Calculated properties

When ordered GaP0.8As0.2 in Cm is calculated with DFT (PBEsol) (remark: doubtful), the conduction-band effective mass is 0.32 m₀.
We ran DFT (PBE) on Ge_Al (site 2 of 2) in indium aluminum phosphide InAl2P3 in P3m1 (1 out of 8) (remark: doubtful: the moment doesn't fit the electron count, so bands are partly filled on this k-mesh) and found that its net μ_spin per cell is 0.553 μ_B and its maximum spin magnetic moment on a single atom is 0.092 μ_B.